## Ir5Pt3Ni2 (Cm)
SOGGA results
density of states within about 0.4 eV of the Fermi level: 1.360 states/eV per atom
spin polarisation near the Fermi level: -5.69 %
largest spin moment on one atom: 0.298 μB

## YRu2GeC (Cmcm)
BLYP results
density of states within about 0.4 eV of the Fermi level: 0.615 states/eV per atom

## Ta2WSe4Te2 (P3m1)
HSE06 results
remark: doubtful: the cell's symmetry or starting geometry may have kept it from a lower structure
density of states within about 0.4 eV of the Fermi level: 0.457 states/eV per atom

## intermetallic Co7Ni2 (P-31m), neutral Ni_Co defect (next to 6 Co and 6 Ni), 27 atoms per supercell
PBEsol results
density of states within about 0.4 eV of the Fermi level: 1.100 states/eV per atom
spin polarisation near the Fermi level: -60.49 %
net spin moment of the cell: 37.2 μB
largest spin moment on one atom: 1.730 μB

## titanium tin bismuth nitride (Ti4SnBiN2) (P-6m2), Sb_Bi defect, 1 out of 4
r2SCAN results
density of states within about 0.4 eV of the Fermi level: 0.566 states/eV per atom

## intermetallic Ba4PdZn3 (Pmm2), neutral v_Zn defect (site 1 of 3), 32 atoms per supercell
HISS results
density of states within about 0.4 eV of the Fermi level: 0.719 states/eV per atom

## Ti2AlN (R3m), neutral Ti vacancy (site 1 of 2), 28-atom cell
HSE12 results
density of states within about 0.4 eV of the Fermi level: 0.290 states/eV per atom

## intermetallic YRh2Bi2 (Pmmn), neutral v_Bi defect (10-fold site), 30 atoms per supercell
MS1 results
density of states within about 0.4 eV of the Fermi level: 0.567 states/eV per atom

## intermetallic Ba2CaMg3 (P4/mmm)
r²SCAN+rVV10 results
density of states within about 0.4 eV of the Fermi level: 0.886 states/eV per atom

## palladium germanide (Pd3Ge4) (R-3m), Cd_Pd defect (next to 7 Ge and 1 Pd), 1 out of 12
AM05 results
density of states within about 0.4 eV of the Fermi level: 0.401 states/eV per atom

## intermetallic BaCaPt2Ga2 (P-3m1), Hf_Ca defect, 1 out of 4
LDA results
density of states within about 0.4 eV of the Fermi level: 0.621 states/eV per atom

## PuIn3 (Pm-3m), neutral In vacancy, 32-atom cell
HSE06 results
density of states within about 0.4 eV of the Fermi level: 0.382 states/eV per atom
net spin moment of the cell: 0.000 μB
largest spin moment on one atom: 5.017 μB

## nickel gold indium antimonide (Ni2AuInSb) (P3m1), Bi_Sb defect, 1 out of 6
BEEF-vdW results
density of states within about 0.4 eV of the Fermi level: 0.480 states/eV per atom

## cobalt gold antimonide (Co3AuSb12) (R-3), neutral Co_Sb defect (next to 1 Au, 1 Co and 2 Sb), 32 atoms per supercell
r2SCAN results
density of states within about 0.4 eV of the Fermi level: 0.301 states/eV per atom
spin polarisation near the Fermi level: 9.75 %
net spin moment of the cell: 3.228 μB
largest spin moment on one atom: 2.121 μB

## intermetallic Hf3Cr2Mn7 (C2/m)
PBEsol results
density of states within about 0.4 eV of the Fermi level: 1.281 states/eV per atom
spin polarisation near the Fermi level: 10.88 %
largest spin moment on one atom: 0.555 μB

## Zr3Nb2Sn3 (P63/mcm)
r²SCAN+SOC results
density of states within about 0.4 eV of the Fermi level: 0.640 states/eV per atom

## A15 Ti3Ir, Cu_Ti defect, 1 out of 24
HISS results
density of states within about 0.4 eV of the Fermi level: 0.607 states/eV per atom

## intermetallic Ca2Cu4ZnGa3 (P-4m2), neutral Cu_Ga defect (5-fold site), 30 atoms per supercell
r2SCAN results
density of states within about 0.4 eV of the Fermi level: 0.447 states/eV per atom

## intermetallic V6CoPd (Pm-3)
r2SCAN results
density of states within about 0.4 eV of the Fermi level: 1.196 states/eV per atom
energy of mixing from V3Co and V3Pd in the Pm-3n structure: 17.16 meV/atom

## In5NAsP2Sb (Pm)
MGGAC results
density of states within about 0.4 eV of the Fermi level: 0.071 states/eV per atom

## Ru3IrCu2Al6 (P4/mmm), neutral Al vacancy (next to 6 Al and 8 Ru), 48-atom cell
PBEsol results
density of states within about 0.4 eV of the Fermi level: 0.569 states/eV per atom

## intermetallic Ca2MgZnBi4 (I-4m2), neutral Zn_Bi defect (4-fold site), 32 atoms per supercell
WC results
remark: doubtful
density of states within about 0.4 eV of the Fermi level: 0.286 states/eV per atom

## intermetallic CaCu3 (R-3m), Cd_Ca defect, 1 out of 8
SCAN+rVV10 results
density of states within about 0.4 eV of the Fermi level: 0.378 states/eV per atom

## intermetallic FeGa (R-3m), Al_Ga defect (site 3 of 3), 1 out of 13
PBEsol results
density of states within about 0.4 eV of the Fermi level: 0.753 states/eV per atom
spin polarisation near the Fermi level: -29.79 %
net spin moment of the cell: 22.42 μB
largest spin moment on one atom: 2.051 μB

## Ti2S3 (P-31c), neutral Ti vacancy (site 3 of 3), 40-atom cell
r2SCAN results
density of states within about 0.4 eV of the Fermi level: 0.561 states/eV per atom

## intermetallic Zr2Pd9Cu (P4/mmm), Hf_Zr defect, 1 out of 4
r²SCAN+D3(BJ)-ATM results
density of states within about 0.4 eV of the Fermi level: 0.585 states/eV per atom

## Y5SbBi4 (Immm), neutral v_Bi defect (site 2 of 2), 30 atoms per supercell
r2SCAN results
density of states within about 0.4 eV of the Fermi level: 0.222 states/eV per atom

## Zr4V2C3N3 (P3m1), neutral Va_C defect (site 2 of 3), 36 atoms per supercell
r2SCAN results
remark: doubtful
density of states within about 0.4 eV of the Fermi level: 0.358 states/eV per atom
spin polarisation near the Fermi level: 34.96 %
net spin moment of the cell: 6.642 μB
largest spin moment on one atom: 1.554 μB

## intermetallic CuZnBi (F-43m), Te_Bi defect, 25% Te doping
HSE06 results
remark: doubtful
density of states within about 0.4 eV of the Fermi level: 0.220 states/eV per atom

## HfTaW2Si2 (Fmm2), neutral Ta-on-W antisite, 36-atom cell
mBEEF results
density of states within about 0.4 eV of the Fermi level: 0.642 states/eV per atom

## SrMgPt2Si2 (P-3m1), neutral Mg interstitial, 54-atom cell
HSE06 results
density of states within about 0.4 eV of the Fermi level: 0.291 states/eV per atom

## barium magnesium copper silicide (BaMgCu2Si2) (P-3m1), Zn_Cu defect, 25% Zn doping
LDA results
density of states within about 0.4 eV of the Fermi level: 0.400 states/eV per atom